According to DFT-LDA, ZrTiZn (space group I4mm) has a volume of 17.2 Å³ per atom. At the r2SCAN+rVV10 level, C1 Mo1 N2 Ta2 (space group Ama2) shows a density of states within about 0.4 eV of the Fermi level of 0.195 states/eV per atom. At the vdW-DF3-opt1 level, N3 Nb1 V1 Zr1 (space group P3m1) shows a density of states within about 0.2 eV of the Fermi level of 0.600 states/eV per atom. At the DD-RSH-CAM level, Zn2SSe (space group I-42d) (-0.5% biaxial strain in the (110) plane) shows a calculated band gap of 3.35 eV. At the ωB97X level, F6 Ga1 Sn1 Tl1 (space group P3) shows a calculated band gap of 9.96 eV. At the v2-sregTM level, H3BOF4 (space group P-1) shows a calculated smallest direct gap of 8.003 eV. At the GGA-PBEsol level, NaLiSeO4 (space group F-43m) shows a volume of 18.5 Å³ per atom. According to GGA-PBEsol, Na2K3Br5 (space group C2/m) has a hole mass (harmonic mean over directions) of 1.194 m_e, a shear modulus (Hill average) of 9.13 GPa, a Young's modulus (Hill average) of 23.24 GPa, a Poisson's ratio (Hill average) of 0.272 and a longitudinal speed of sound in a polycrystal of 3.129 km/s.